crystal & case & method & remark & result \\
\hline
Pca2_1 ZrO$_{2}$ (111) slab in vacuum (3 cation layers) & polar axis c, with 4 H2O taken up on each face and 1 × (H⁺ taken off on the positive face and H⁺ added on the negative face) per 46 Å² cell & r2SCAN+rVV10 & not checked against measurements & ⟨M–O⟩ bond length of 3-coordinated O at the negative polar (P⁻) termination 2.13 angstrom; mean QTAIM charge of O coordinated by 3 cations at the negative-polarization surface -1.32 e; ⟨M–O⟩ bond length of 4-coordinated O at the negative polar (P⁻) termination 2.19 angstrom; mean QTAIM charge of O coordinated by 4 cations at the negative-polarization surface -1.34 e; average cation–OH bond length for 1-fold coordinated OH on the negative polar surface 2.18 angstrom; ⟨q$_{Bader}$⟩ for OH coordinated by 1 cation on the negative polar face -0.70 e \\
a free-standing (100) film of 16 cation layers cut from tetragonal (P42/nmc) Hf0.5Zr0.5O2 & indexed on a 3.6 × 3.6 × 5.2 Å cell, Hf and Zr in alternate planes, bare & r2SCAN+rVV10 & not checked against measurements & average surface M–O_3c bond length 2.15 angstrom; average net atomic charge (Bader) of surface oxygen with 3 cation neighbors -1.32 e \\
unsupported 3-cation-layer HfO$_{2}$ (101) slab cleaved from the tetragonal P42/nmc phase & indexed on a 3.6 × 3.6 × 5.2 Å cell, in-plane lattice relaxed, with areas as cut, bare & r2SCAN+rVV10 & not checked against measurements; the film left that phase as it relaxed, and what it became depends on the search & average surface M–O_3c bond length 2.16 angstrom; average net atomic charge (Bader) of surface oxygen with 3 cation neighbors -1.34 e; average surface M–O_4c bond length 2.16 angstrom; average net atomic charge (Bader) of surface oxygen with 4 cation neighbors -1.35 e \\